DFT results

Compound	Symmetry	System	Theory	Thermoelectric power at 600 K and a carrier density of 1e+18 cm⁻³ [μV K⁻¹]	Thermoelectric power at 600 K and a carrier density of 1e+19 cm⁻³ [μV K⁻¹]	Thermoelectric power at 600 K and a carrier density of 1e+20 cm⁻³ [μV K⁻¹]	Thermoelectric power at 600 K and a carrier density of 1e+21 cm⁻³ [μV K⁻¹]
GeP4SnZn2	I-4, #82	conduction-band electrons	HSE06 with spin–orbit coupling	-601	-407	-236	-111
Mg2P2Sr	P-3m1, #164	conduction-band electrons	r2SCAN with spin–orbit coupling	-621	-423	-230	-73